Simulation summary

- Zr3TaSe7Te (Cm): rVV10 volume 26 Å³/atom
- ZnCaGe (#157), neutral antisite Ca on the Ge sublattice (Ca_Ge) (3-fold site), 27-atom simulation cell: HSE12s density of states within about 0.4 eV of the Fermi energy 0.217 states/eV per atom
- ordered Cs2K0.5Li0.5FeF6 (#166): r²SCAN+rVV10 largest atomic spin magnetic moment 4.142 μ_B
- (110)-oriented RuTaO4 surface (#109), thickness t = 7.2 Å: DFT (r2SCAN) mean NN distance 1.917 Å, vertical distance between the film's topmost and bottommost nuclei 6.787 Å, closest atom–atom distance 1.846 Å
- Ga2Te5 (#36), nanosheet, layer number N = 1: DFT (LDA) electron affinity 4.0 eV
- VTe2 (#187), Sb replacing Te (Sb_Te) (site 1 of 4), 4.17% Sb doping: rVV10 density of states within about 0.4 eV of the Fermi energy 0.658 states/eV per atom, spin polarization near the Fermi level -10.52 %, total spin moment per cell 11.35 μ_B, largest atomic spin magnetic moment 1.097 μ_B
- Ti2CSb (R-3m), B substituting for C, 1 in 7: DFT-PBEsol ΔE_sub 0.8 eV
- Pt3Co (#221), Na replacing Pt (Na_Pt), site fraction 1/24: DFT (r2SCAN) ΔE_sub 1.0 eV